DFT results

formula & system & method & remark & result \\
\hline
one He atom on free-standing graphene with a divacancy whose 4 rim atoms each carry one H & translocation transition state & r2SCAN+rVV10 & - & vertical distance from the central plane of the sheet 0.00 angstrom; in-plane radial distance r from the defect center 0.00 angstrom; atoms-in-molecules (Bader) charge of the helium atom -0.04 e; distance from the guest He to the nearest H atom in the sheet 1.70 angstrom; distance from the guest He to the nearest C atom in the sheet 2.16 angstrom; pore dilation, mean in-plane movement of the nearest H atoms away from the guest 0.15 angstrom \\
one Nb atom on free-standing monolayer 1H-WS2 with a vacancy of one W and all its six S neighbours & where it lands & r2SCAN+rVV10 & this method missed its lab check & out-of-plane distance from the center plane of the sheet 0.59 angstrom \\
one Re atom on free-standing monolayer 1H-MoS2 with three empty S columns about one ring & at the transition state for passing through & r2SCAN+rVV10 & - & out-of-plane distance from the center plane of the sheet 0.03 angstrom; electrons lost by Re according to Bader charge analysis 0.05 e; site-projected moment of Re (Hirshfeld scheme) 0.05 Bohr magnetons; net magnetic moment (spin) 1 Bohr magnetons; shortest Re-S distance 2.28 angstrom; shortest Re-Mo distance 2.44 angstrom \\
single Sr atom on freestanding 1T-HfS2 monolayer with two S vacancies at nearest sites on opposite faces & at the transition state for crossing the sheet & r2SCAN+rVV10 & - & out-of-plane distance from the center plane of the sheet 1.83 angstrom; electrons lost by Sr according to Bader charge analysis 1.56 e; site-projected moment of Sr (Hirshfeld scheme) 0.00 Bohr magnetons; net magnetic moment (spin) 0.0 Bohr magnetons; shortest Sr-S distance 2.94 angstrom; shortest Sr-Hf distance 3.44 angstrom \\